DFT results

r²SCAN+rVV10 predicts that a Cl atom (bonded to 3 W of the surface) of reacted SiMe3Cl (split into C3H9Si (on O) and Cl (on W)) on (110) surface of tungsten with a 2×1 superstructure of oxygen in threefold hollows at half-monolayer coverage (coverage 0.88 per nm²) (remark: other products may be lower) has a shortest bond length Cl-W (to the surface) of 2.48 Å, a longest bond length Cl-W (to the surface) of 2.71 Å and a height above the adsorbate-free surface's top heavy atom of 0.8 Å.